| formula | symmetry | case | functional | remark | cut-off frequency below which phonon modes account for 50% of the lattice heat conduction [THz] | phonon MFP Λ at κ_cum/κ_L = 50% [nm] |
|---|---|---|---|---|---|---|
| rhombohedral ZnInGaO4 | R3m, #160 | Y at the Ga position, ordered model, neutral, 1e20 defects/cm³, 300 K, relaxation-time approximation | r²SCAN + T-matrix and Boltzmann transport | this method missed its lab check; the real, disordered material conducts heat much less well | 1.6 | 230 |